First-principles data

Q: What does r2SCAN+rVV10 give for NaAgTe (F4̄3m) (spin-restricted)?
A: The formation energy is -0.55 eV per atom.

Task: estimate the r2SCAN meta-GGA result for a neutral Co vacancy in Fe3CoAl4 (P4/mmm).
Answer: ΔM_tot per vacancy 1.26 μB

Q: What does r2SCAN+rVV10 give for Gd3AsS2 (P-3m1)?
A: The K_0 is 91 GPa.

Q: What does the study of doping limits (r2SCAN+rVV10, against HSE06's band edges) give for BiScSe3 (Pnma)?
A: The p-type Fermi-level pinning energy above the valence-band maximum is -0.06 eV and the n-type doping limit below the CBM is 0.08 eV.

Q: What does revTPSS give for YGe₆₄ (P4̄3m)?
A: The formation energy is 0.03 eV per atom.

Q: What does DD-r2SCANH with spin-orbit coupling give for Cd3SiO5 (P4/nmm)?
A: The DD-r²SCANH E_g(min. direct) − E_g(fundamental) is 0.00 eV.

Task: estimate the r2SCAN meta-GGA result for Na₂Zn₃SnAs₄ (Cm).
Answer: volume per atom 22.5 Å^3/atom

Q: What does r2SCAN+rVV10 give for HfHS (R3̄m)?
A: The density ρ is 7.77 g/cm³, the ΔE vs. competing phases is 53 meV per atom, the atomisation energy per atom is 5.25 eV per atom and the D(E_F) is 0.15 per eV per atom.

Task: estimate the r2SCAN meta-GGA result for Zn₂Ga₂O₅ (R3m).
Answer: volume per atom 10.9 Å^3/atom

Task: estimate the r2SCAN meta-GGA result for the (120) surface of HfZrN (Pmn21).
Answer: vacuum work function 3.04 eV

Task: estimate the r2SCAN meta-GGA result for the ordered Sr₀.₅Ca₃.₅Ta₆O₁₉ (0001) surface (R3).
Answer: γ_surf 1.00 J/m^2

Q: What does r2SCAN meta-GGA give for the Ta₄GaC₂ (130) surface (Cmcm) (slab: large)?
A: The H adsorption energy (r2SCAN) is -1.21 eV.